First-principles data

compound	case	functional	remark	result
freestanding (110)-oriented HfO₂ thin film 8 cation layers thick, cut from the ferroelectric orthorhombic Pca2_1 phase	polar axis ∥ c, 3 O_ads (peroxide)/36 Å² on each face	r2SCAN+rVV10	not checked against measurements; the k-mesh can miss a band edge	EA (bulk band edge, higher-vacuum-level surface) 3.70 eV; E_vac − E_CBM(bulk) at the face with the lower vacuum level 3.25 eV
a free-standing (-101) film of 8 cation layers cut from monoclinic (P21/c) ZrO2	with 1 × (O replaced by NH) on each face per 35 Å² cell	HSE06 on r2SCAN+rVV10 geometries	not checked against measurements; sensitive to the arrangement of H; the k-mesh can miss a band edge	electron affinity (EA) based on the bulk conduction band edge, averaged over the top and bottom surfaces 1.79 eV
a free-standing (110) film of 6 cation layers cut from non-polar orthorhombic (Pbcn) Hf0.5Zr0.5O2	indexed on a 5.0 × 5.7 × 5.2 Å cell, Hf and Zr in alternate planes, bare	one-shot HSE06 on r2SCAN+rVV10 orbitals and geometries	not checked against measurements; the k-mesh can miss a band edge	electron affinity (EA) based on the bulk conduction band edge, averaged over the top and bottom surfaces 1.25 eV